Simulation summary

When Pd6InTe2 (space group P-62m, hexagonal) is calculated with r2SCAN, the energy of formation is -0.3 eV per atom.
We ran HSE06 on antipovite (Cu5O2(PO4)2) and found that its theoretical least direct gap is 3.47 eV.
We ran r2SCAN+rVV10 shifted to the HSE06 gap on Tl3TbTm2Se6 (space group C2/m, monoclinic) and found that its refractive index at 589 nm (along b) is 2.94, its refractive index at 589 nm (along a) is 2.94 and its refractive index at 589 nm (perpendicular to the ab plane) is 3.08.
We ran r2SCAN shifted to the HSE06 gap on CsBi(SeO4)2 (space group R-3, rhombohedral) and found that its refractive index at long wavelengths is 1.78, its electronic permittivity is 3.16, its refractive index at 589 nm is 1.81, its birefringence at long wavelengths is 0.017, its birefringence at 589 nm is 0.018 and its Abbe number is 32.
When Rb2BiSbO4 (space group C2) is calculated with r2SCAN + SOC, the valence spin splitting is 13 meV, the valence spin splitting coefficient α is 0.18 eV Å, the conduction spin splitting is 190 meV and the conduction spin splitting coefficient α is 0.85 eV Å.
When Rb4SnO4 (space group P-1, triclinic) is calculated with r2SCAN, the energy above hull is 0.0 meV/atom, the cohesive energy is 3.58 eV/atom, the density is 4.29 g/cm³ and the formation energy with spin-orbit coupling is -1.621 eV/atom.
When Y4MnSn8 (space group Pmm2, orthorhombic) is calculated with r2SCAN, the net moment is 0.0 μB per atom.
When Cs2LiF3 (space group C2/m, monoclinic) is calculated with r2SCAN, the energy of formation is -3.0 eV per atom.